At the r²SCAN level, V2Pt3 (space group Immm) (P = 4.5 GPa) shows a density of states within about 0.2 eV of the Fermi level of 0.778 states/eV per atom.